Computed values

gas-phase dissociative electron attachment e⁻ + HfCl2(OMe)2 → HfCl2(OMe)⁻ + OCH3 by PBE0-D3(BJ)//ωB97X-D3(BJ) (remark: not checked against measurements) → thermochemical reaction threshold ΔE(0 K) 4.22 eV